{"compound": "Hf1 N2 Zn1", "space_group": "I-42d, no. 122", "system": "under biaxial strain of +1.6% in the (001) plane", "method": "r²SCAN+D3(BJ)", "static relative permittivity": 11}
{"compound": "Cu2OSe", "space_group": "Cc", "method": "r2SCAN", "enthalpy of formation [eV/atom]": -0.3}
{"compound": "ordered Ga0.25Al0.75P0.75Sb0.25", "space_group": "Pmm2, no. 25", "method": "PBEsol", "remark": "doubtful", "hole effective mass (harmonic mean over directions) [m_e]": 0.352}
{"compound": "Nb2MoAu", "space_group": "Fm-3m", "method": "MACE-MPA-0 (machine-learned potential)", "average volume per atom [Å³ per atom]": 17}